Computed values

Q: What does r²SCAN give for MgSc2O4 (I4/mmm)?
A: The formation energy from the elements is -3.18 eV atom⁻¹.

Task: estimate the PBEsol result for ordered Rb₀.₅K₀.₅AlF₄ (Cmmm).
Answer: formation energy from the elements -3.38 eV atom⁻¹